First-principles data

Rh3W surface alloy on Rh(111), confined to the top layer
functional: PBEsol
remark: the added element's arrangement is assumed
d-band centre of top-layer Rh with respect to E$_F$: -1.93 eV
d-band centre of top-layer W with respect to E$_F$: -0.55 eV